Co3 Cu2 Pt3 (R3m) by DFT (PBE) => ΔEf 0.01 eV per atom
Mg2ZnCd3SSe5 (P3m1) by PET-OMAD-S (machine-learned potential) => ΔEf -0.79 eV per atom
C5 Si2 Ti1 V2 (R3m) by optB86b-vdW (remark: doubtful: it includes the strain energy of another functional's geometry) => ΔEf -0.05 eV per atom
Au1 Cu2 Ti1 (F-43m) by SevenNet-l3i5 (machine-learned potential) => ΔEf -0.21 eV per atom
Co1 Ni3 V8 (Pm-3m) by DFT (r2SCAN) (remark: doubtful: it includes the strain energy of another functional's geometry) => ΔEf 0.43 eV per atom
Zr2NbN3 (P-3m1) by DFT (r2SCAN) (remark: doubtful: it includes the strain energy of another functional's geometry) => ΔEf -1.71 eV per atom
O1 Se4 Sn5 (I4/mmm) by MACE-MPA-0 (machine-learned potential) => ΔEf -0.48 eV per atom
C4 Ge4 Pb3 Si5 (Pm) by DFT (PBE) (remark: doubtful: it includes the strain energy of another functional's geometry) => ΔEf 0.48 eV per atom
Cr5 La3 O14 Pb1 (P321) by PBE+U => ΔEf -2.52 eV per atom
Pb2GeSe3 (P-3m1) by DFT (r2SCAN) (remark: doubtful: it includes the strain energy of another functional's geometry) => ΔEf -0.47 eV per atom
BaHfSbBi (R3m) by DFT (PBE) => ΔEf -0.60 eV per atom
InGaAlP3 (Cm) by DFT (PBEsol) => ΔEf -0.38 eV per atom
B2 CoFe (Pm-3m) by SevenNet-l3i5 (machine-learned potential) => ΔEf -0.04 eV per atom
Al1 B5 N6 (Amm2) by SevenNet-0+D3(BJ) (machine-learned potential) => ΔEf -1.10 eV per atom
As2 In3 Sb1 (P3m1) by SevenNet-l3i5 (machine-learned potential) => ΔEf -0.18 eV per atom
Al8 Tm1 V4 (I4/mmm) by DFT (PBE) => ΔEf -0.26 eV per atom
AuCuPdSn (P3m1) by DFT (PBE) (remark: doubtful: it includes the strain energy of another functional's geometry) => ΔEf 0.00 eV per atom
Ge1 Nb1 Pd1 (P4/nmm) by DFT (PBEsol) => ΔEf -0.32 eV per atom
Hf1 Pd1 Se4 (P2/m) by r²SCAN+rVV10 => ΔEf -0.85 eV per atom
Mo1 Nb1 S4, 2D sheet by PET-OMat-S (machine-learned potential) => ΔEf -0.96 eV per atom
Al2 Bi1 La1 O6 (I-42m) by DFT (PBEsol) => ΔEf -2.82 eV per atom
Cu2 La2 O6 Sr1 (I4/mmm) by SevenNet-0 (machine-learned potential) => ΔEf -2.31 eV per atom
Hf1 Nb1 Ni6 (P-6m2) by DFT (PBEsol) => ΔEf -0.43 eV per atom
In2 Se1 Te1 (R3m) by DFT (LDA) => ΔEf -0.36 eV per atom
Nb3 S8 Sn1 (R3m) by DFT (LDA) (remark: doubtful: it includes the strain energy of another functional's geometry) => ΔEf -0.88 eV per atom
C1 Ge2 (Fd-3m) by DFT (PBE) => ΔEf 0.85 eV per atom
C5 Mo2 Ta1 W2 (P-6m2), P-6m2 order with 13% unlike pairs by DFT (LDA) (remark: doubtful: it includes the strain energy of another functional's geometry) => ΔEf -0.29 eV per atom
Ag1 Sn1 (P-6m2) by DFT (PBE) => ΔEf 0.10 eV per atom
H1 Sc1 Te3 Zn2 (P-6m2) by optB88-vdW => ΔEf -0.47 eV per atom
Ir1 O4 Ru1 (P2_1/c) by MACE-MPA-0 (machine-learned potential) => ΔEf -0.96 eV per atom
Ag6InSn (P4/mmm) by DFT (PBE) => ΔEf -0.02 eV per atom
Al2 La1 O6 Y1 (P4/mmm) by DFT (PBEsol) (remark: doubtful: it includes the strain energy of another functional's geometry) => ΔEf -3.38 eV per atom